formula	case	theory	remark	infrared intensity per cell for polarization perpendicular to the surface [km/mol]
α-cristobalite SiO2(101) with 4.9 single silanols per nm²	band of the bend of OH bonded to Si (mixed with the Si-O stretch of OH bonded to Si; motion of the slab's own bonds; 2 modes per cell) at the reacting site before the step O-HfI3* + H → O-HfI2* + HI (earlier: HfI4 binds at O-H and loses I as HI), 1.6 nm² cell	PBEsol	not checked against measurements; less sure, as it couples to atoms that were held	73